First-principles data

Formula & System & Functional & Remark & Vacuum level offset between the modified and unmodified surfaces (modified minus unmodified), referenced to the bulk-like region of the slab [eV] \\
\hline
initially bare bixbyite Y2O3(111), after replacing 9.3 O per nm² by S & 1.94 nm² cell & rev-vdW-DF2//r2SCAN+rVV10 & a rebuilt layer, which a real surface needn't reach & 1.40 \\
Ge(100) 2×1 with both atoms of every dimer bearing one H, and Cl in place of 1.6 H per nm² & surface area of 1.28 nm² per cell & HSE06//r2SCAN+rVV10 & r2SCAN+rVV10 missed its lab check on level shifts & 0.62 \\
initially bare diamond(100), with symmetric dimers (2×1), after adsorbing 11.9 HF per nm² & surface area of 1.01 nm² per cell & rev-vdW-DF2//r2SCAN+rVV10 & r2SCAN+rVV10 missed its lab check on level shifts; r2SCAN+rVV10's magnetism here may be an artefact & 0.12 \\
initially bare Si(111), with adatoms and rest atoms (2×2), after adsorbing 7.8 HBr per nm² & 1.53 nm² cell & r2SCAN+rVV10 & a rebuilt layer, which a real surface needn't reach; this method missed its lab check on level shifts & 0.54 \\